r²SCAN+rVV10 shifted to the HSE06 gap run on C5NCl5 in Pc finished: index of refraction at 30° to the a-axis for a wavelength of 589 nm = 1.79, refractive index n along [010] at λ = 589 nm = 1.86, RI at 589 nm (39° from the c axis) = 2.12